Calculated properties

[optB88-vdW] NiPtIr2 (Cmcm) (remark: doubtful: it includes the strain energy of another functional's geometry): energy relative to the I-4m2 structure = 81.62 meV/atom
[PET-MAD-S 1.6 (machine-learned potential)] GeSb2S4 (R-3m) (remark: doubtful: it includes the strain energy of another functional's geometry): energy relative to the I-4m2 structure = 86.36 meV/atom
[r²SCAN] RhCo2Fe (C2/m) (remark: doubtful: it includes the strain energy of another functional's geometry): energy relative to the I-4m2 structure = 13.20 meV/atom